compound; system; functional; remark; segregation energy ΔE_seg from a bulk Ir substitutional site (negative if bound) [eV]
Al at the Σ9 (114)[1-10] symmetric tilt grain boundary in fcc Ir; substituting for Ir 0.5 Å from the boundary plane, one solute atom per 1.25 nm²; r2SCAN; this method missed its lab check; -0.36